Simulation summary

monoclinic hafnium(IV) oxide, Ru-on-Hf substitution, charge -3, spin 1/2, about C1 symmetry, nucleus: O with 3 Hf at 2.04 to 2.13 Å, 3.14 Å from the atom with the most spin by r2SCAN on HSE06 geometries (remark: this charge is never the stable one; the sign means little, as η is near 1) → CQ(¹⁷O) 0.71 MHz